scission of surface-bound CHNH into surface-bound CH and NH on Cu(111)
functional: RPBE//rev-vdW-DF2
activation barrier from the adsorbed reactant: 1.69 eV

cleavage of hydrogen from surface-bound MoO(OH)Br<sub>2</sub>, with MoO<sub>2</sub>Br<sub>2</sub> and H both staying adsorbed, on tetragonal MoSi<sub>2</sub>(112) terminated by silicon
functional: RPBE//rev-vdW-DF2
remark: the surface itself rearranges; the saddle is mainly another motion than the bond's breaking; further bonds break past the saddle
activation barrier from the adsorbed reactant: 1.12 eV

*CH<sub>2</sub>N → *HCN + *H over Co(0001)
functional: r2SCAN+rVV10//rev-vdW-DF2
remark: the same calculation in rev-vdW-DF2 missed its lab check
activation barrier from the adsorbed reactant: 0.88 eV

the reaction Si(CH3)(OC(CH3)(CHC(CH3)(O)))* → SiOC(CH3)(CHC(CH3)(O))* + CH3* on Ir(111)
functional: r2SCAN+rVV10//rev-vdW-DF2
remark: the same calculation in rev-vdW-DF2 missed its lab check
activation barrier from the adsorbed reactant: 1.11 eV

*CH<sub>2</sub>CCH → *CHCCH + *H over Mo(111)
functional: RPBE//rev-vdW-DF2
activation barrier from the adsorbed reactant: 0.74 eV

the reaction RuH(PF2)2(PF3)* → Ru(PF2)2(PF3)* + H* on Ru(0001)
functional: r2SCAN+rVV10//rev-vdW-DF2
remark: the same calculation in rev-vdW-DF2 missed its lab check
activation barrier from the adsorbed reactant: 0.21 eV

CH<sub>3</sub>CH(CH<sub>3</sub>)O loss from AlH<sub>2</sub>(CH<sub>3</sub>CH(CH<sub>3</sub>)O)* to give AlH<sub>2</sub>* + CH<sub>3</sub>CH(CH<sub>3</sub>)O* on Al<sub>3</sub>Ti(110) (Al-terminated)
functional: r2SCAN+rVV10//rev-vdW-DF2
remark: the same calculation in rev-vdW-DF2 missed its lab check
activation barrier from the adsorbed reactant: 0.52 eV
energy of the transition state relative to the gas-phase reactant: -2.14 eV

cleavage of iodine from surface-bound SiBr<sub>2</sub>I, with SiBr<sub>2</sub> and I both staying adsorbed, on tetragonal WSi<sub>2</sub>(112) terminated by silicon
functional: r2SCAN+rVV10//rev-vdW-DF2
remark: the same calculation in rev-vdW-DF2 missed its lab check
activation barrier from the adsorbed reactant: 0.11 eV

AlH(N(CH<sub>3</sub>)<sub>2</sub>)* → Al(N(CH<sub>3</sub>)<sub>2</sub>)* + H* on the Al/Ni-terminated NiAl(110) surface
functional: r2SCAN+rVV10//rev-vdW-DF2
remark: the same calculation in rev-vdW-DF2 missed its lab check
activation barrier from the adsorbed reactant: 0.21 eV

the reaction SiO* → O* + Si* on W(110)
functional: optB88-vdW//rev-vdW-DF2
remark: the same calculation in rev-vdW-DF2 missed its lab check
activation barrier from the adsorbed reactant: 0.13 eV
energy of the transition state relative to the gas-phase reactant: -3.17 eV

dissociation of adsorbed NH<sub>2</sub> into adsorbed NH and H on Si/Ti-terminated C54 TiSi<sub>2</sub>(131) (a < b < c setting)
functional: rev-vdW-DF2
remark: this method missed its lab check
activation barrier from the adsorbed reactant: 1.07 eV

reaction Rh(cod)(Cp)* → Rh(cyclo[CCHCHCHCH])(cod)* + H* on Rh(111) precovered with 5.1 O per nm², 1.57 nm² cell, cod: 1,5-cyclooctadiene
functional: r2SCAN+rVV10//rev-vdW-DF2
remark: the same calculation in rev-vdW-DF2 missed its lab check on clean surfaces' barriers; the barrier may be too high, as the path starts above the reactants' lowest state; the slab's lower magnetic state isn't used
activation barrier from the adsorbed reactant: 0.62 eV
energy of the transition state less that on the clean surface, both relative to the gas: 0.13 eV

the reaction CF3CCHC(CF3)O* → CF3CCHC(CF2)O* + F* on Al-terminated θ-CuAl2(001)
functional: optB88-vdW//rev-vdW-DF2
remark: the same calculation in rev-vdW-DF2 missed its lab check; the surface itself rearranges
activation barrier from the adsorbed reactant: 0.40 eV

surface reaction CH<sub>3</sub>CH<sub>2</sub>CH<sub>2</sub>* → CH<sub>3</sub>CHCH<sub>2</sub>* + H* on the Al-terminated γ-TiAl(110) surface
functional: RPBE//rev-vdW-DF2
activation barrier from the adsorbed reactant: 1.21 eV

cyclo[C(CH<sub>2</sub>CH<sub>3</sub>)(SiH<sub>3</sub>)CHCHCHCH](ad) → C2H5C5H4(ad) + SiH<sub>3</sub>(ad) step on the Si termination of IrSi(011) (unit cell with b < a < c)
functional: r2SCAN+rVV10//rev-vdW-DF2
remark: the same calculation in rev-vdW-DF2 missed its lab check; a much lower path may exist; it probably has a faster way to split; further bonds break past the saddle
activation barrier from the adsorbed reactant: 1.57 eV
energy of the transition state relative to the gas-phase reactant: -0.54 eV

O loss from adsorbed MoO(NH)(OH)Cl<sub>2</sub> to give Mo(NH)(OH)Cl<sub>2</sub>* and O* on β-Mo<sub>2</sub>N(001) with Mo/N termination
functional: r2SCAN+rVV10//rev-vdW-DF2
remark: the same calculation in rev-vdW-DF2 missed its lab check
activation barrier from the adsorbed reactant: 1.46 eV

splitting of adsorbed CO<sub>2</sub> into adsorbed CO and one oxygen adatom on the nitrogen-terminated (10-11) plane of epsilon-phase TaN
functional: RPBE//rev-vdW-DF2
activation barrier from the adsorbed reactant: 0.12 eV
energy of the transition state relative to the gas-phase reactant: -1.44 eV

dissociation of adsorbed ScHCl<sub>2</sub> into adsorbed ScCl<sub>2</sub> and H on the Al/Sc-terminated Al<sub>3</sub>Sc(111) surface
functional: rev-vdW-DF2
remark: this method missed its lab check
activation barrier from the adsorbed reactant: 0.20 eV

splitting of CHNCH* into HCN* + CH* on the mixed aluminum/iridium-terminated IrAl(110) surface
functional: r2SCAN+rVV10//rev-vdW-DF2
remark: the same calculation in rev-vdW-DF2 missed its lab check
activation barrier from the adsorbed reactant: 1.49 eV

reaction Co(Cp)* → Co(cyclo[CCHCHCHCH])* + H* on Si-terminated CoSi2(111)
functional: RPBE//rev-vdW-DF2
activation barrier from the adsorbed reactant: 2.02 eV

the reaction SiC* → C* + Si* on Al/Rh-terminated RhAl(110)
functional: optB88-vdW//rev-vdW-DF2
remark: the same calculation in rev-vdW-DF2 missed its lab check; the saddle has no imaginary mode on a rigid slab
activation barrier from the adsorbed reactant: 0.78 eV

scission of surface-bound COOH into surface-bound CO and OH on Ni(111)
functional: r2SCAN+rVV10//rev-vdW-DF2
remark: the same calculation in rev-vdW-DF2 missed its lab check
activation barrier from the adsorbed reactant: 0.44 eV

reaction Pt(MeCp)(CH2)(CH3)2* → Pt(MeCp)(CH3)2* + CH2* on Si-terminated PtSi(011) (axes b < a < c)
functional: RPBE//rev-vdW-DF2
remark: the barrier may be far too high, as the path may not begin at the reactant's lowest pose
activation barrier from the adsorbed reactant: 0.99 eV

dissociation of adsorbed CH<sub>3</sub>C(CH)O into adsorbed CH<sub>3</sub>CCH and O on the Al/Co-terminated CoAl(110) surface
functional: optB88-vdW//rev-vdW-DF2
remark: the same calculation in rev-vdW-DF2 missed its lab check
activation barrier from the adsorbed reactant: 0.29 eV

BO_ads → B_ads + O_ads on TaSi<sub>2</sub>(10-12), Si-terminated
functional: RPBE//rev-vdW-DF2
activation barrier from the adsorbed reactant: 0.69 eV

dissociation of adsorbed TiNI<sub>3</sub> into adsorbed TiNI<sub>2</sub> and I on the N/Ti-terminated TiN(100) surface
functional: RPBE//rev-vdW-DF2
activation barrier from the adsorbed reactant: 0.24 eV

reaction Mo((CH3)3CN)(N(CH3)2)* → Mo(N(CH3)2)* + (CH3)3CN* on Si-terminated Mo3Si(110)
functional: optB88-vdW//rev-vdW-DF2
remark: the same calculation in rev-vdW-DF2 missed its lab check; the barrier may be too low, as DFT didn't follow the whole path
activation barrier from the adsorbed reactant: 1.06 eV

the reaction SiClN(C(CH3)(NCH3))(CH3)* → Me-amd* + SiCl* on Ru/Si-terminated CsCl-type RuSi(110), Me-amd: N,N'-dimethylacetamidinate
functional: optB88-vdW//rev-vdW-DF2
remark: the same calculation in rev-vdW-DF2 missed its lab check
activation barrier from the adsorbed reactant: 0.53 eV